Compound; Symmetry; Functional; Atomic volume [Å³ per atom]
rhombohedral Sc4Co3; R-3m; r²SCAN; 17